We ran r2SCAN meta-GGA on cubic Nb (No. 229) (pure shear stress on the (123) plane in the [111̄] direction) (remark: the structure may change to another form before the highest stress) and found that its interatomic distance of the Nb-Nb neighbours stretched most by the load at 17.5% strain in shear is 3.155 angstrom, its interatomic distance of the Nb-Nb neighbours stretched most by the load at 21% strain in shear is 3.204 angstrom, its interatomic distance of the Nb-Nb neighbours stretched most by the load at 24.5% strain in shear is 3.250 angstrom and its interatomic distance of the Nb-Nb neighbours stretched most by the load at 26.2% strain in shear is 3.268 angstrom.